Simulation summary

Calculations on Ge4Sn3Se2Te5 in R3m with DFT-PBEsol yield a formation enthalpy of -0.20 eV atom⁻¹. With SCAN+rVV10, we obtain for Sc₂S₂Se in #166 a formation enthalpy of -2.08 eV atom⁻¹. Calculations on Pt₈Ge in #139 with AM05 (remark: doubtful: it includes the strain energy of another functional's geometry) yield a formation enthalpy of -0.11 eV atom⁻¹. Calculations on Zn₃CuSe₄ in #215 with SevenNet-0 (machine-learned potential) yield a formation enthalpy of -0.56 eV atom⁻¹. With TM, we obtain for Ge6S5 in C2/m (remark: doubtful: it includes the strain energy of another functional's geometry) a formation enthalpy of -0.10 eV atom⁻¹. With DFT-r2SCAN, we obtain for Tl₂CdTe₂ in #11 a formation enthalpy of -0.33 eV atom⁻¹. With SevenNet-l3i5 (machine-learned potential), we obtain for MgCd₂Sn₂Te₅ in #166 a formation enthalpy of -0.38 eV atom⁻¹. Calculations on NbZn₂Ge in #123 with PET-MAD-S 1.6 (machine-learned potential) yield a formation enthalpy of -0.20 eV atom⁻¹. Calculations on Ga₅AlN₄As₂ in #8 with DFT-PBEsol yield a formation enthalpy of -0.39 eV atom⁻¹. With DFT-PBEsol, we obtain for In₃AlN₂Sb₂ in #8 a formation enthalpy of 0.02 eV atom⁻¹. With TM, we obtain for CdAlH₅ in #71 a formation enthalpy of 0.13 eV atom⁻¹. With DFT-PBEsol, we obtain for NbPt7 in Fm-3m a formation enthalpy of -0.30 eV atom⁻¹.